Computed values

* RhCu$_{5}$ in No. 10: DFT-r2SCAN bulk modulus B$_{0}$ 178 GPa
* Mn2PdFe9 in P4/mmm: SevenNet-l3i5 (machine-learned potential) bulk modulus B$_{0}$ 160 GPa
* Mn$_{3}$Ga in No. 25: DFT-PBEsol (remark: doubtful) bulk modulus B$_{0}$ 145 GPa
* Ba$_{5}$P$_{2}$OSe in No. 123: DFT-r2SCAN bulk modulus B$_{0}$ 41 GPa
* MgCd$_{3}$S$_{4}$ in No. 166: SevenNet-l3i5 (machine-learned potential) bulk modulus B$_{0}$ 72 GPa
* NaBaCdSb in No. 216: DFT (LDA) bulk modulus B$_{0}$ 31 GPa
* YHBrI in No. 164: r²SCAN+D3(BJ) bulk modulus B$_{0}$ 27 GPa
* ZrGeSi4N8 in I-4: GFN1-xTB (tight binding) (remark: doubtful: the cell is unstable against strain in DFT) bulk modulus B$_{0}$ 178 GPa
* Mn$_{6}$O in No. 162: DFT-PBEsol bulk modulus B$_{0}$ 306 GPa
* Ta6GeSb in Pm-3: DFT-PBEsol bulk modulus B$_{0}$ 203 GPa
* BiGa$_{2}$FeO$_{6}$ in No. 146: DFT-HSE06 (remark: not the ground state) bulk modulus B$_{0}$ 170 GPa
* Pt$_{5}$Al in No. 123: DFT-PBEsol bulk modulus B$_{0}$ 258 GPa